compound, space group, system, method, remark, energy of formation [eV]
Zr4GaSb, P4/mcc, "neutral interstitial H atom (H_{i}), 24-atom host supercell, chemical potentials taken from the elemental phases", vdW-DF2, doubtful: it includes the strain energy of another functional's geometry, -0.47
Sc3In3Ga2N8, C2/m, "neutral In vacancy (V_{In}) (site 1 of 2), 48-atom host supercell, chemical potentials taken from the elemental phases", r2SCAN meta-GGA, -, 4.48
In7GaAs5Sb3, Pm, "neutral In vacancy (V_{In}) (site 7 of 7), 32-atom host supercell, chemical potentials taken from the elemental phases", r2SCAN meta-GGA, -, 2.92
Ti5Co4Pd, P4/mmm, "neutral Co vacancy (site 1 of 2), 40-atom cell, from the pure elements", PET-OMat-S (machine-learned potential), -, 1.35
Nb2InC MAX phase, P63/mmc, "neutral C vacancy, 32-atom cell, from the pure elements", MACE-MPA-0 (machine-learned potential), -, 2.47
IrCo6Pt, Pmmm, "neutral Co vacancy (V_{Co}) (site 3 of 3), 32-atom host supercell, chemical potentials taken from the elemental phases", r2SCAN meta-GGA, doubtful: it includes the strain energy of another functional's geometry, 1.44
Au14CuGe, Amm2, "neutral Cu on the Au site (Cu_{Au}) (site 2 of 7), 32-atom host supercell, chemical potentials taken from the elemental phases", OFR2, doubtful: it includes the strain energy of another functional's geometry, 0.21
ordered Sn0.0625Ge0.125Si0.8125, Cm, "neutral Si vacancy (V_{Si}) (site 3 of 9), 32-atom host supercell, chemical potentials taken from the elemental phases", DFT (PBEsol), doubtful, 2.95
Ca8Pt5Au, I-4, "neutral Pt vacancy (V_{Pt}) (site 1 of 2), 28-atom host supercell, chemical potentials taken from the elemental phases", PET-OMat-S (machine-learned potential), -, 1.29
RhPt4Al5, P4/m, "neutral N interstitial, 30-atom cell, from the pure elements", HSE06 hybrid DFT, doubtful: it includes the strain energy of another functional's geometry, 1.25
Ca2CoWO6, P21/c, "neutral W vacancy, 40-atom cell, from the pure elements", DFT (PBEsol), doubtful, 7.06
Ni2Cu7, P-31m, "neutral Ni vacancy (V_{Ni}), supercell of 27 atoms, under nickel-rich conditions", HSE06 hybrid DFT, doubtful: it includes the strain energy of another functional's geometry, 0.91
Hf4GePN2, P-6m2, "neutral He interstitial, 32-atom cell, from the pure elements", r2SCAN meta-GGA, -, 2.97
Ba2Sr2Cu, P4/mmm, "neutral Cu vacancy (V_{Cu}), 30-atom host supercell, chemical potentials taken from the elemental phases", r2SCAN meta-GGA, -, -0.13
BaCo2Ga9, P6/mmm, "neutral Ga vacancy (V_{Ga}) (2-fold site), 24-atom host supercell, chemical potentials taken from the elemental phases", SG4, doubtful: it includes the strain energy of another functional's geometry, 2.05
ordered TaW1.5Mo1.5, Pmm2, "neutral W on the Ta site (W_{Ta}) (next to 4 Mo, 4 Ta and 6 W), 32-atom host supercell, chemical potentials taken from the elemental phases", r2SCAN meta-GGA, -, 0.29